With DFT-r2SCAN, we obtain for shandite Ni3Pb2S2 an average net Bader charge per Ni atom of 0.16 e, an average net Bader charge per Pb atom of 0.56 e and an average net Bader charge per S atom of -0.80 e. With r²SCAN+U, we obtain for trigonal Mn2ScO6 (space group P-31m) an average net Bader charge per Mn atom of 2.04 e, an average net Bader charge per Sc atom of 2.19 e and an average net Bader charge per O atom of -1.05 e. With r²SCAN+rVV10, we obtain for tetragonal SnGeSe4 (space group P-42c) an average net Bader charge per Sn atom of 1.27 e, an average net Bader charge per Ge atom of 1.01 e and an average net Bader charge per Se atom of -0.57 e. Calculations on tetragonal MoNi6Al (space group P4/mmm) with DFT-r2SCAN yield an average net Bader charge per Mo atom of 0.78 e, an average net Bader charge per Ni atom of -0.46 e and an average net Bader charge per Al atom of 1.97 e. Calculations on triclinic C26H48Cl2P2Pd (space group P1) with r²SCAN+rVV10 yield an average net Bader charge per Pd atom of 0.22 e, an average net Bader charge per C atom of -0.12 e, an average net Bader charge per P atom of 1.85 e, an average net Bader charge per H atom of 0.01 e and an average net Bader charge per Cl atom of -0.63 e. With r²SCAN+rVV10, we obtain for C16H17NO2S (space group P-1) an average net Bader charge per C atom of -0.02 e, an average net Bader charge per H atom of 0.08 e, an average net Bader charge per O atom of -1.39 e, an average net Bader charge per N atom of -1.40 e and an average net Bader charge per S atom of 3.17 e. Calculations on tetragonal BaMgSi (space group P4/nmm) with DFT-r2SCAN yield an average net Bader charge per Ba atom of 1.14 e, an average net Bader charge per Mg atom of 1.48 e and an average net Bader charge per Si atom of -2.63 e. With DFT-r2SCAN, we obtain for orthorhombic YAuSi2 (space group Cmcm) an average net Bader charge per Y atom of 1.68 e, an average net Bader charge per Au atom of -0.92 e and an average net Bader charge per Si atom of -0.38 e. With DFT-r2SCAN, we obtain for monoclinic CaYAu6 (space group C2/m) an average net Bader charge per Ca atom of 1.43 e, an average net Bader charge per Y atom of 1.86 e and an average net Bader charge per Au atom of -0.55 e. Calculations on hexagonal Sc3CuAl3Si2 (space group P-62m) with DFT-r2SCAN yield an average net Bader charge per Sc atom of 1.48 e, an average net Bader charge per Cu atom of -2.52 e, an average net Bader charge per Al atom of 1.04 e and an average net Bader charge per Si atom of -2.52 e. With DFT-r2SCAN, we obtain for orthorhombic Ca3Mg5 (space group Cmmm) an average net Bader charge per Ca atom of 1.19 e and an average net Bader charge per Mg atom of -0.71 e. Calculations on orthorhombic CsYBeSe3 (space group Cmcm) with r²SCAN+rVV10 yield an average net Bader charge per Cs atom of 0.81 e, an average net Bader charge per Y atom of 1.96 e, an average net Bader charge per Be atom of 1.62 e and an average net Bader charge per Se atom of -1.46 e.